{"formula": "gaseous methylamine (MeNH2)", "case": "N atom (bonded to 2 H and C), free molecule", "xc": "CCSD(T) with a fixed core hole on r2SCAN+rVV10 geometries", "XPS chemical shift of N 1s vs. N bonded to 3 H in NH3(g) [eV]": -0.42}
{"formula": "hydroxylated monoclinic ZrO2(001), with 7.5 bridging OH per nm²", "case": "N atom (in C7H11HfN; bonded to 2 C and Hf, and to Zr of the surface) of the adsorbed product of the step O-H* + O-Hf(C5H5)(NMe2)2* → (O)2Hf(C5H5)(NMe2)* + HNMe2 (earlier: HfCp(NMe2)3 binds at O-H and loses NMe2 as HNMe2), coverage 0.93 per nm²", "xc": "PBEsol ΔSCF on r2SCAN+rVV10 geometries", "remark": "not checked against measurements; the product may have lower forms", "N 1s CLS referenced to N bonded to 2 C and Hf in free CpHf(NMe2)3, average of 3 like atoms [eV]": -0.10}